Formula; System; Theory; Remark; Result
α-cristobalite SiO2(101) with 4.9 single silanols per nm²; band of the O-H stretch of hydrogen-bonded OH bonded to In and Si (one mode per cell) at the reacting site after the step In-O-H* + HfCl4 → In-O-HfCl3* + HCl (earlier: InMe3 binds at O-H and loses Me as CH4, then H2O replaces the grafted group's Me with OH, releasing CH4 (twice)), 1.6 nm² cell; DFT-PBEsol; "not checked against measurements; another conformer than in r2SCAN+rVV10; the product may have lower forms; rough, from few k-points"; in-plane IR intensity per cell (x + y) 1100 km/mol
Si(110) with adsorbed H covering the rest of the surface; band of the Si-H stretch of SiH bonded to three Si (2 modes per cell) beside the reacting site before the step Ga(CH3)3(g) → Ga(CH3)2* + CH3* (at two bonded surface atoms (bare Si and bare Si)), A_cell = 1.3 nm²; r²SCAN+rVV10; not checked against measurements; surface-normal component of the infrared intensity per cell 16 km/mol
amorphous InGaZnO4 with 6.9 OH per nm²; band of the O-H stretch of hydrogen-bonded OH bonded to Ga and In (one mode per cell) at the reacting site before the step O-H* + AlMe3 → O-AlMe2* + CH4, 1.2 nm² cell; DFT-PBEsol; "not checked against measurements; one small patch, and a learned potential made the glass; rough, from few k-points"; in-plane IR intensity per cell (x + y) 2200 km/mol
(0001) face of beta-Si3N4 carrying 6.0 NH2 sites and 6.0 NH sites per nm²; "band of the rock of NH2 bonded to Si (the highest in wavenumber of 3 such; one mode per cell) at the reacting site after the step N-H* + Hf(NMe2)4 → N-Hf(NMe2)3* + HNMe2, A_cell = 1.5 nm²"; rev-vdW-DF2; "not checked against measurements; the product may have lower forms"; surface-normal component of the infrared intensity per cell 7.3 km/mol